DFT results

Q: What does r²SCAN molecular dynamics give for the recoil ejection of AlBr from the surface of Br/Al(110) at a coverage of 1.1 atoms/nm² (2.765 eV center-of-mass recoil of AlBr along the outward normal, with its Al atom 2.32 Å below the highest atom and 7 Al-Al bonds to the substrate, cell area 0.90 nm², T = 0 K, one trajectory)?
A: The greatest force pulling the AlBr back is 1.36 eV/Å, the rise of the AlBr at the greatest force is 1.04 Å, the angle of its flight from the normal (as the AlBr comes clear) is 1 degrees, the kinetic energy of its lateral motion (as the AlBr comes clear) is 0.00 eV, the kinetic energy of its rotation and vibration (as the AlBr comes clear) is 0.01 eV and the kinetic energy of the slab (as the AlBr comes clear) is 0.12 eV.